Compound; Case; Functional; Remark; Result
defect complex of an oxygen vacancy and an added hydrogen atom near the a-SiO2/a-InGaZnO4 heterointerface (model 2); 1.2 Å into the amorphous InGaZnO4 from interface 1; HISS; "one site in one model; the defect moves or rebonds away from this site; a nearby site is lower; a lower structure may be missing; the passivant doesn't stay bonded at the defect; an unsure charge correction; its depth differs with its charge; not checked against measurements"; reaction energy for defect passivation using H2 molecules as source or sink of atoms, Fermi level at the middle of the amorphous InGaZnO4 band gap (exothermic negative) -2.67 eV
O-deficient site (V_O) with added H close to the a-Al2O3/a-In3GaZn2O8 interface; 0.4 Å into the amorphous Al2O3 from interface 2; HISS; "one site in one model; a nearby site is lower; a lower state of another sort isn't counted; includes a wider rearrangement of the stack; a lower structure may be missing; the passivant doesn't stay bonded at the defect; its depth differs with its charge; not checked against measurements"; reaction energy for defect passivation using H2 molecules as source or sink of atoms, Fermi level at the middle of the amorphous In3GaZn2O8 band gap (exothermic negative) -1.17 eV
O-deficient site (V_O) with added H close to the a-Al2O3/a-InGaZnO4 interface; 1.6 Å into the amorphous InGaZnO4 from interface 2; HISS; "one site in one model; includes a wider rearrangement of the stack; a lower structure may be missing; the passivant doesn't stay bonded at the defect; an unsure charge correction; its depth differs with its charge; not checked against measurements"; reaction energy for defect passivation using H2 molecules as source or sink of atoms, Fermi level at the middle of the amorphous InGaZnO4 band gap (exothermic negative) -1.77 eV
near-interface C dangling bond (three C–Si back bonds) in model 2 of polar-face 4H-SiC/SiO2 after H addition; 0.9 Å into the 4H-SiC from interface 2, the C face, (000-1), of 4H-SiC against SiO2; HSE06; "one site in one model; a lower structure may be missing; this method missed its lab check"; passivation reaction energy referenced to H2 molecules, with the Fermi level at midgap of 4H-SiC (negative = exothermic) -2.16 eV
O-deficient site (V_O) with added H close to the a-HfO2/a-In3GaZn2O8 interface; 1.2 Å into the amorphous In3GaZn2O8 from interface 1; HSE06; "one site in one model; the defect moves or rebonds away from this site; a lower structure may be missing; the passivant doesn't stay bonded at the defect; not checked against measurements"; reaction energy for defect passivation using H2 molecules as source or sink of atoms, Fermi level at the middle of the amorphous In3GaZn2O8 band gap (exothermic negative) 0.24 eV
O vacancy with added H near the interface of SiO2 on Si(001) (model 2); 0.8 Å into the Si from interface 1; HISS; "one site in one model; the passivant doesn't stay bonded at the defect; includes a wider rearrangement of the stack; not checked against measurements"; ΔE_pass (molecular H2 reference, E_F at Si midgap, negative if exothermic) 0.40 eV
O-deficient site (V_O) with added H close to the a-Al2O3/a-InGa3Zn2O8 interface; 0.7 Å into the amorphous Al2O3 from interface 1; r²SCAN; "one site in one model; a lower structure may be missing; the passivant doesn't stay bonded at the defect; includes a wider rearrangement of the stack; not checked against measurements"; reaction energy for defect passivation using H2 molecules as source or sink of atoms, Fermi level at the middle of the amorphous InGa3Zn2O8 band gap (exothermic negative) -1.90 eV
O-deficient site (V_O) with added H close to the a-HfO2/a-InGaZn4O7 interface; 1.8 Å into the amorphous HfO2 from interface 1; HISS; "one site in one model; the defect moves or rebonds away from this site; a lower structure may be missing; the passivant doesn't stay bonded at the defect; not checked against measurements"; reaction energy for defect passivation using H2 molecules as source or sink of atoms, Fermi level at the middle of the amorphous InGaZn4O7 band gap (exothermic negative) -2.09 eV